| crystal | space group | case | method | result |
|---|---|---|---|---|
| Ta3Ag | Pm-3n | - | AM05 | near-Fermi-level density of states (DOS, window half-width ≈ 0.2 eV) 1.485 states/eV per atom |
| cubic NbHfBa2O6 | Fm-3m, cubic | (111) plane strained biaxially by +2% | r2SCAN | near-Fermi-level density of states (DOS, window half-width ≈ 0.2 eV) 0.250 states/eV per atom; direction-averaged in-plane stress σ_ip (positive for tension) 6.111 GPa |
| cubic Mo3Ti | Fm-3m, cubic | external pressure of 5 GPa | PBEsol | near-Fermi-level density of states (DOS, window half-width ≈ 0.2 eV) 0.754 states/eV per atom; average Fermi velocity 5.980 10⁵ m/s; polycrystalline shear modulus in the Voigt-Reuss-Hill approximation 81.58 GPa; aggregate Young's modulus Y (VRH) 221.3 GPa; elastic modulus C11 413.1 GPa; elastic modulus C12 178.8 GPa |
| hexagonal aluminum antimonide | P63/mmc, hexagonal | - | vdW-DF2 | near-Fermi-level density of states (DOS, window half-width ≈ 0.2 eV) 0.529 states/eV per atom; average Fermi velocity 7.258 10⁵ m/s |
| Mn6ZnGe | P-6m2 | - | PBEsol+SOC | near-Fermi-level density of states (DOS, window half-width ≈ 0.2 eV) 1.133 states/eV per atom; maximum spin magnetic moment on a single atom 3.133 μB; maximum absolute site-resolved orbital moment m_orb 0.008 μB |
| orthorhombic Pt2Ni3Co5 | Amm2, orthorhombic | +4.5% [010]/[001] shear strain | HSEsol | near-Fermi-level density of states (DOS, window half-width ≈ 0.2 eV) 0.293 states/eV per atom; spin polarization ratio near the Fermi energy -27.78 %; maximum spin magnetic moment on a single atom 2.254 μB |
| tetragonal GaNi3Co4 | I4/mmm, tetragonal | constrained to the Pt4Ni3Ga lattice | MS-PBEl | near-Fermi-level density of states (DOS, window half-width ≈ 0.2 eV) 0.949 states/eV per atom; spin polarization ratio near the Fermi energy -59.92 %; maximum spin magnetic moment on a single atom 1.798 μB |
| rhombohedral Cu3Sr | R-3m, rhombohedral | - | LDA | near-Fermi-level density of states (DOS, window half-width ≈ 0.2 eV) 0.393 states/eV per atom; average Fermi velocity 6.503 10⁵ m/s |